Calculated properties

Li2B2S5 (space group Cmcm); r2SCAN meta-GGA; net magnetic moment μ: 0.00 μB per atom